According to PBEsol, a (110) slab of In2SnS (I-42d, no. 122) (6.6 Å slab) has a work function Φ of 4.39 eV.
At the r2SCAN+SOC level, the (11-20) surface of CuTiGe (P63mc) (8.1 Å film) shows a work function Φ of 4.52 eV.
At the vdW-DF2 level, a (100) slab of Pd5Se4 (P2_1/c, no. 14) (12.9 Å slab) shows a work function Φ of 5.57 eV.
According to r²SCAN, a (11-20) slab of Pd5AgSn3 (P6_3/mcm, no. 193) (7.9 Å slab) has a work function Φ of 4.53 eV.
According to r²SCAN, a (0001) slab of Ti6Ta2Mo (P-3, no. 147) (5.6 Å slab) has a work function Φ of 3.33 eV.
At the v2-sregTM level, a (110) slab of MgAuSb (F-43m, no. 216) (6.8 Å slab) shows a work function Φ of 4.36 eV.
According to r²SCAN, a (110) slab of Sc3VRu4 (P4/mmm, no. 123) (8.8 Å slab) has a work function Φ of 4.17 eV.
At the PBEsol level, the (11-20) surface of V3Ru3Ga2 (R3m) (8.4 Å film) shows a work function Φ of 4.71 eV.
At the r2SCAN+rVV10 level, the Bi_Mo defect (next to 6 Se) in a sheet of NbMo2Se4Te2 (substitution level 1/6) shows a work function Φ of 5.35 eV.
At the PBEsol level, a (110) slab of L21 TiMn2Al (8.3 Å slab) (remark: doubtful) shows a work function Φ of 4.66 eV.
At the WC level, a (001)-oriented film of TiPdP (thickness: approx. 11 Å, indexing: ordered cell, substitution: Zr for outermost Ti) shows a work function Φ of 3.20 eV.
According to SOGGA, the (100) surface of MoAl (P4/nmm) (8.0 Å film) has a work function Φ of 4.12 eV.
At the r²SCAN level, a (100) slab of Ta2Si (Pnma, no. 62) (10.1 Å slab) shows a work function Φ of 3.76 eV.
At the HSE06 level, a (001)-oriented film of ScGaAl (thickness: approx. 8 Å, indexing: ordered cell, substitution: In for outermost Ga) shows a work function Φ of 3.63 eV.
At the LDA level, a free-standing 2D crystal of Hf2TiSe6 (P-31m, no. 162) (4L) shows a work function Φ of 5.56 eV.
According to HSE06, a (10-11) slab of Ti2Pd2Sn (R-3m, no. 166) (7.4 Å slab) has a work function Φ of 3.74 eV.
According to HISS, the (100) surface of Ta6Nb5 (C2/m) (17.6 Å film) has a work function Φ of 3.45 eV.
According to r²SCAN, a (110) slab of Ti3Nb2Ru5 (P2/m, no. 10) (5.6 Å slab) has a work function Φ of 3.79 eV.
According to PBEsol, a (001) slab of LaRhSi (P2_13, no. 198) (12.7 Å slab) has a work function Φ of 3.28 eV.
According to HSE06, a (001) slab of SrPd2Sb (Pnma, no. 62) (9.5 Å slab) has a work function Φ of 3.63 eV.
According to r2SCAN+SOC, a (001)-oriented film of La2SnO (roughly 9 angstroms thick, using the ordered phase's crystallographic axes) (remark: doubtful) has a work function Φ of 3.23 eV.
According to rev-vdW-DF2, a (100) slab of YTiNbIr2 (I-4m2, no. 119) (4.3 Å slab) has a work function Φ of 4.07 eV.
According to optPBE-vdW, a (100) slab of LaRuSn3 (I4mm, no. 107) (4.7 Å slab) has a work function Φ of 4.03 eV.
At the r²SCAN level, a (001) slab of Y2SnTe4 (C2/m, no. 12) (6.8 Å slab) shows a work function Φ of 5.52 eV.